formula & system & theory & remark & ¹¹⁵In quadrupolar coupling constant C_Q [MHz] \\
\hline
amorphous phase of InGaZnO₄ (3 K/ps quench) & In atom (bonded to 5 O at 2.09 to 2.22 Å), no defects, quench #7 & LAK on r2SCAN geometries & such values missed their lab check, which had only other elements; a learned potential made the glass & 130 \\